Calculated properties

GGA-PBE predicts that Mn2FeCo3P3 [Amm2] (remark: doubtful: the average over energy may be far from the value at the Fermi level itself, and can even change the other way) has a density of states within about 0.4 eV of the Fermi level of 0.607 states/eV per atom and a spin polarisation near the Fermi level of -31.94 %.
DFT-LDA predicts that rhombohedral Zr<sub>3</sub>Mo<sub>3</sub>Si<sub>2</sub> (zirconium molybdenum silicide) [R32] (under -2% of biaxial strain in the (0001) plane ({111} on the underlying cubic axes)) has a density of states within about 0.4 eV of the Fermi level of 0.978 states/eV per atom.
PW91 predicts that monoclinic Ti<sub>4</sub>Si<sub>3</sub>Ge [P2/m] has a density of states within about 0.4 eV of the Fermi level of 0.583 states/eV per atom.
r²SCAN gives a Sb substitutional on Sn in a sheet of TiSnSe<sub>4</sub> (titanium tin selenide) (16.7% Sb) a density of states within about 0.4 eV of the Fermi level of 0.207 states/eV per atom.